Computed values

r2SCAN gives La₂ScZn₃Ga₄ (space group P-4m2) a La 5d electron count per atom (filled states) of 2.3, a La 5d-band center vs. EF (occupied states) of -2.07 eV, a La 4f electron count per atom (filled states) of 0.2, a La 4f-band center vs. EF (occupied states) of -1.32 eV, a Sc 3d electron count per atom (filled states) of 1.8 and a Sc 3d-band center vs. EF (occupied states) of -1.34 eV.